Computed values

When a freestanding Hf$_{0.5}$Zr$_{0.5}$O$_{2}$ membrane with (111) faces and 6 cation layers, derived from the polar oIII polymorph (Pca2_1) (polar axis c, Hf and Zr in alternate planes, with 1 × (OH⁻ added on the positive face and H⁺ added on the negative face), doped with 2 N for O and 1 O vacancy per 45 Å² cell, dopants in the middle layers) is calculated with LDA on r2SCAN+rVV10 geometries (remark: not checked against measurements), the reaction energy for N doping by NH$_{3}$ with H$_{2}$O given off is 2.998 eV per N.
When a freestanding HfO$_{2}$ membrane with (010) faces and 6 cation layers, derived from the polar oIII polymorph (Pca2_1) (polar axis c, 2×1 cell, bare, doped with 2 N for O and 1 O vacancy per 53 Å² cell, dopants in the second cation layer at the face with the higher vacuum level before doping) is calculated with r2SCAN on r2SCAN+rVV10 geometries (remark: not checked against measurements), the reaction energy for N doping by NH$_{3}$ with H$_{2}$O given off is 2.673 eV per N and the Δ(ΔE$_{vac}$) on doping (higher minus lower vacuum-level face of the undoped film) is -0.35 eV.